DFT results

According to DD-RSH-CAM, Ge2Se3Sn2Te [Pm, no. 6] (+3% axial strain in the [010] direction) has a calculated direct band gap of 0.923 eV. At the RS-DDH level, ordered Sr0.75Ca0.25O [Pm-3m, no. 221] (-1% axial strain in the [001] direction) shows a calculated direct band gap of 5.568 eV. According to r²SCAN, CdHSbSr [P3m1, no. 156] has a calculated direct band gap of 1.634 eV. According to GFN1-xTB (tight binding), AlB3N4 [P-4m2, no. 115] has a calculated direct band gap of 2.227 eV. At the evGW0@r2SCAN level, Mg4SeTe3 [R3m] (-0.8% biaxial strain in the (0001) plane) shows a calculated direct band gap of 3.619 eV. At the MN15 level, LiHSe [Cc] (+1.6% uniaxial strain along [001]) shows a calculated direct band gap of 4.998 eV and an axial stress under uniaxial loading (tensile positive) of 0.389 GPa. At the GW (G0W0 from r2SCAN) level, Cs2I6KLa [R3, no. 146] shows a calculated direct band gap of 5.909 eV. According to LC-ωPBE+SOC, PtCl3I [C2/m] has a calculated direct band gap of 6.119 eV. According to B1WC, ordered GeS1.5Se0.5 [Pm, no. 6] has a calculated direct band gap of 1.163 eV. At the HISS+SOC level, InSe4Ta [P2/c, no. 13] (uniaxial strain ∥ [100]: +2%, transverse dimensions constant) (remark: doubtful) shows a calculated direct band gap of 0.719 eV. At the r²SCAN level, PdCdF6 [R-3] shows a calculated direct band gap of 2.371 eV. According to HSE, BeSO4 [I-4] has a calculated direct band gap of 9.180 eV.